First-principles data

crystal  space group  case  method  workfunction [eV]  measured
WC-type niobium nitride  -  (11-20)-oriented surface, slab thickness = 4.4 Å  GGA-PBEsol  3.87  NbN (phase not stated): work function 3.92 eV
Mn3S2Se  Immm  (010) surface, 7.3 Å film  DFT-LDA  4.19  -